DFT results

ωB97X-D3(BJ) gives the transition state of the gas-phase protolysis MoH2Cp2 + H2O2 → MoH(OOH)Cp2 + H2 (singlet pathway) a magnitude of the imaginary frequency of 926 cm-1, a Mo-H distance (additional bond between the two reactants) of 2.44 Å, a Mo-H Mayer bond order (additional bond between the two reactants) of 0.15 and a total Hirshfeld charge on the first reactant's atoms of 0.37 e.
ωB97X-D3(BJ) predicts that the transition state for gas-phase oxidative addition of CH3OH to Pt(CH3)2(CO) to give PtH(CH3O)(CH3)2(CO) (singlet pathway) has a magnitude of the imaginary frequency of 817 cm-1 and a total Hirshfeld charge on the first reactant's atoms of 0.21 e.
ωB97X-D3(BJ) gives the transition state for the gas-phase ligand-exchange reaction MoO2Cl2 + GeH4 → MoH(O)2Cl + GeH3Cl (singlet pathway) a magnitude of the imaginary frequency of 281 cm-1, a Mo-Ge distance (additional bond between the two reactants) of 3.24 Å, a Mo-Ge Mayer bond order (additional bond between the two reactants) of 0.19 and a total Hirshfeld charge on the first reactant's atoms of -0.15 e.
ωB97X-D3(BJ) predicts that the transition state of the gas-phase protolysis GeH2I2 + HI → GeHI3 + H2 (singlet path) has a magnitude of the imaginary frequency of 902 cm-1, a Ge-H distance (additional bond between the two reactants) of 1.92 Å, a Ge-H Mayer bond order (additional bond between the two reactants) of 0.20 and a total Hirshfeld charge on the first reactant's atoms of 0.24 e.
ωB97X-D3(BJ) predicts that the transition state for the gas-phase ligand-exchange reaction BCl(CH2CH3)2 + Zn(C2H5)2 → B(CH2CH3)3 + Zn(C2H5)Cl (singlet pathway) has a magnitude of the imaginary frequency of 217 cm-1 and a total Hirshfeld charge on the first reactant's atoms of -0.05 e.
ωB97X-V gives the transition state for the gas-phase ligand-exchange reaction Co(CH2CHCH2)(CO)3 + AlH(CH3)2 → CoH(CO)3 + Al(CH2CHCH2)(CH3)2 (singlet pathway) a magnitude of the imaginary frequency of 290 cm-1, a Co-Al distance (additional bond between the two reactants) of 2.70 Å, a Co-Al Mayer bond order (additional bond between the two reactants) of 0.22 and a total Hirshfeld charge on the first reactant's atoms of 0.21 e.
ωB97X-D3(BJ) gives the transition state of the gas-phase ligand exchange Sn(N(CH3)2)4 + Zn(C2H5)2 → Sn(N(CH3)2)3(C2H5) + Zn(N(CH3)2)(C2H5) (singlet pathway) a magnitude of the imaginary frequency of 98 cm-1, a N-Zn distance (additional bond between the two reactants) of 2.22 Å, a N-Zn Mayer bond order (additional bond between the two reactants) of 0.31 and a total Hirshfeld charge on the first reactant's atoms of 0.08 e.
ωB97X-D3(BJ) gives the transition state for the gas-phase abstraction reaction Ta(CH3O)5 + F → Ta(CH3O)4(HCHO) + HF (doublet reaction channel) a magnitude of the imaginary frequency of 523 cm-1, a Ta-F distance (additional bond between the two reactants) of 2.17 Å, a Ta-F Mayer bond order (additional bond between the two reactants) of 0.46, a total Hirshfeld charge on the first reactant's atoms of 0.20 e and a net spin population on the first reactant's atoms of 0.90.
ωB97X-D3(BJ) predicts that the transition state for gas-phase oxidative addition of HF to PtCl2(CO)2 to give PtHCl2F(CO)2 (singlet pathway) has a magnitude of the imaginary frequency of 1303 cm-1 and a total Hirshfeld charge on the first reactant's atoms of 0.16 e.
ωB97X-D3(BJ) gives the transition state of the gas-phase ligand exchange WH2(CH3)4 + SiH4 → WH3(CH3)3 + SiH3CH3 (singlet path) a magnitude of the imaginary frequency of 231 cm-1, a W-Si distance (additional bond between the two reactants) of 2.85 Å, a W-Si Mayer bond order (additional bond between the two reactants) of 0.37 and a total Hirshfeld charge on the first reactant's atoms of 0.08 e.
ωB97X-D3(BJ) gives the transition state of the gas-phase abstraction Ru(CH2CHCH2)2(cod) + CH3 → Ru(cyclo[CH2CH2CHCHCH2CHCHCH])(CH2CHCH2)2 + CH4 (doublet path; cod: 1,5-cyclooctadiene) a magnitude of the imaginary frequency of 1575 cm-1, a total Hirshfeld charge on the first reactant's atoms of 0.03 e and a net spin population on the first reactant's atoms of 0.45.
ωB97X-D3(BJ) gives the transition state of the gas-phase ligand exchange PtH(MeCp)(CH3)2 + BH3 → PtH2(MeCp)(CH3) + BH2CH3 (singlet path) a magnitude of the imaginary frequency of 254 cm-1, a Pt-B distance (additional bond between the two reactants) of 2.59 Å, a Pt-B Mayer bond order (additional bond between the two reactants) of 0.14 and a total Hirshfeld charge on the first reactant's atoms of 0.17 e.
ωB97X-D3(BJ) predicts that the activated complex in the gas-phase protolytic reaction between SiF4 and HN(CH3)2 that yields SiF3N(CH3)2 and HF (singlet pathway) has a magnitude of the imaginary frequency of 660 cm-1 and a total Hirshfeld charge on the first reactant's atoms of -0.26 e.
ωB97X-D3(BJ) gives the transition state of the gas-phase reaction Hf(CH3O)(MeCp)2(CH3) + cyclo[OSiH2OSiH2] → Hf(OSiH2OSiH2(cyclo[C(CH3)CHCHCHCH]))(CH3O)(MeCp)(CH3) (singlet path; second reactant: a molecular model of a siloxane ring of two Si; surface modeled: silica) a magnitude of the imaginary frequency of 93 cm-1 and a total Hirshfeld charge on the first reactant's atoms of 0.21 e.
B3LYP-D4/C-PCM predicts that the first transition state in the aqueous cleavage of the Ga-O bond of Ga(OH)2(H2O)-OIn(OH)2(H2O) (a cluster model of an oxide of In, Ga, Zn or Sn, such as IGZO or ITO) by H2O2 (keeping its O-O bond) (3 further explicit waters, etchant at 1 mol/L, a path on which the metal first binds the new group; at this point: Ga-O forms and H transfer) has a magnitude of the imaginary frequency of 555 cm-1.
ωB97X-D3(BJ) predicts that the activated complex in the gas-phase protolytic reaction between PtF6 and HBr that yields PtBrF5 and HF (triplet pathway, step 2 of 2) has a magnitude of the imaginary frequency of 124 cm-1, a total Hirshfeld charge on the first reactant's atoms of -0.27 e and a net spin population on the first reactant's atoms of 1.05.
ωB97X-D3(BJ) gives the activated complex in the gas-phase protolytic reaction between WO2ClF and HF that yields WO2F2 and HCl (singlet pathway) a magnitude of the imaginary frequency of 565 cm-1 and a total Hirshfeld charge on the first reactant's atoms of 0.01 e.
ωB97X-D3(BJ) predicts that the transition state of the gas-phase ligand exchange MoCp2Cl2 + SiH3N(CH3)2 → Mo(N(CH3)2)Cp2Cl + SiH3Cl (singlet PES, step 2/2) has a magnitude of the imaginary frequency of 258 cm-1 and a total Hirshfeld charge on the first reactant's atoms of 0.19 e.
ωB97X-D3(BJ) gives the activated complex in the gas-phase protolytic reaction between SiH2IOH and H2O that yields SiH2(OH)2 and HI (singlet pathway) a magnitude of the imaginary frequency of 87 cm-1 and a total Hirshfeld charge on the first reactant's atoms of -0.27 e.
ωB97X-D3(BJ) predicts that the transition state of the gas-phase protolysis Nb(N(CH3)2)5 + CH3CH(CH3)OH → Nb(CH3CH(CH3)O)(N(CH3)2)4 + HN(CH3)2 (singlet pathway) has a magnitude of the imaginary frequency of 526 cm-1 and a total Hirshfeld charge on the first reactant's atoms of -0.01 e.
ωB97X-D3(BJ) gives the transition state for the gas-phase ligand-exchange reaction NbHCl4 + SiH4 → NbH2Cl3 + SiH3Cl (singlet pathway) a magnitude of the imaginary frequency of 250 cm-1, a Nb-Si distance (additional bond between the two reactants) of 3.14 Å, a Nb-Si Mayer bond order (additional bond between the two reactants) of 0.24 and a total Hirshfeld charge on the first reactant's atoms of 0.03 e.
ωB97X-D3(BJ) gives the transition state for the gas-phase ligand-exchange reaction BBr3 + Al(C2H5)3 → BBr2CH2CH3 + Al(C2H5)2Br (singlet pathway) a magnitude of the imaginary frequency of 206 cm-1 and a total Hirshfeld charge on the first reactant's atoms of 0.15 e.
ωB97X-D3(BJ) predicts that the transition state of the gas-phase silylation Ir(acac)(cod) + SiHCl3 → Ir(SiCl3)(cod) + Hacac (singlet path, step 1 of 2; Hacac: acetylacetone (enol), acac: acetylacetonate, cod: 1,5-cyclooctadiene) has a magnitude of the imaginary frequency of 99 cm-1, a Ir-H distance (additional bond between the two reactants) of 1.97 Å, a Ir-H Mayer bond order (additional bond between the two reactants) of 0.15 and a total Hirshfeld charge on the first reactant's atoms of -0.01 e.
B3LYP-D4/C-PCM predicts that the first transition state in the aqueous cleavage of the Ga-O bond of Ga(OH)2(H2O)-OGa(OH)2(H2O) (a cluster model of Ga2O3) by H2SO4 (3 further explicit waters, etchant at 1 mol/L, its parts already together, a path on which the metal first binds the new group; at this point: Ga-O forms) has a magnitude of the imaginary frequency of 35 cm-1.